Calculated properties

[ωB97X-D3(BJ)] gaseous GaEtCl2, name: dichloro(ethyl)gallium: Ga partial atomic charge (Hirshfeld) = 0.52 e, total Hirshfeld charge of the C₂H₅ ligand = -0.08 e, per-atom Cl Hirshfeld charge = -0.22 e
[ωB97X-D3(BJ)] gaseous GaMe(NiPr2)⁻, singlet, anion of: (diisopropylamido)(methyl)gallium: Ga partial atomic charge (Hirshfeld) = -0.12 e, total Hirshfeld charge of the methyl group = -0.37 e, Hirshfeld charge on the diisopropylamido ligand = -0.51 e
[ωB97X-D3(BJ)] gaseous GaMe(OMe)2, name: dimethoxo(methyl)gallium: Ga partial atomic charge (Hirshfeld) = 0.62 e, total Hirshfeld charge of the methyl group = -0.10 e, Hirshfeld fragment charge of each methoxido ligand = -0.26 e
[ωB97X-D3(BJ)] gaseous GaMe(dmae), name: (2-dimethylaminoethoxo)(methyl)gallium: Ga partial atomic charge (Hirshfeld) = 0.25 e, total Hirshfeld charge of the methyl group = -0.17 e, Hirshfeld charge on the 2-dimethylaminoethoxo ligand = -0.07 e, Ga Hirshfeld spin population = 0.70, Hirshfeld spin population of the methyl group = 0.15, Hirshfeld spin population on the 2-dimethylaminoethoxo ligand = 0.15